First-principles data

## C$_3$HfN$_3$Nb$_3$Ti$_2$ in Cm
LAK results
remark: doubtful: it includes the strain energy of another functional's geometry
ΔH$_{mix}$ relative to HfTi$_2$Nb$_3$N$_6$ (C2/m) and HfTi$_2$Nb$_3$C$_6$ (C2/m): -75.91 meV atom⁻¹